Simulation summary

Task: estimate the RPBE-D3//r2SCAN+rVV10 result for Ta(OMe)5 adsorbed on α-cristobalite SiO2(101) with 4.9 single silanols per nm² (coverage 0.61 per nm², intact) (remark: the same calculation in r2SCAN+rVV10 missed its lab check; counts from the monomer, though the vapour can be largely dimers).
Answer: E_ad (negative values indicate attraction to the surface) -1.09 eV

Task: estimate the ωB97M-V//r2SCAN+rVV10 result for CHF₃ adsorbed on the clean, buckled-dimer Si(100)-p(2×2) surface (coverage 0.85 per nm², intact) (remark: the same calculation in r2SCAN+rVV10 missed its lab check).
Answer: E_ad (negative values indicate attraction to the surface) -0.30 eV

Task: estimate the RPBE-D3//r2SCAN+rVV10 result for SiMe3Cl adsorbed on fluorinated monoclinic HfO2(001), with 7.6 bridging F per nm² (coverage 0.95 per nm², intact) (remark: not checked against measurements; one of several forms of this termination; the surface is metastable, as it has a lower form; at best metastable, as a reacted form is lower in r2SCAN+rVV10).
Answer: E_ad (negative values indicate attraction to the surface) -0.64 eV

Task: estimate the optB88-vdW//rev-vdW-DF2 result for Ru(0001) with adsorbed HCOOH (remark: the same calculation in rev-vdW-DF2 missed its lab check).
Answer: adsorption energy, with more negative values meaning stronger binding -0.86 eV and formation energy w.r.t. H₂O(g) + CH₄(g) + H₂(g) 1.04 eV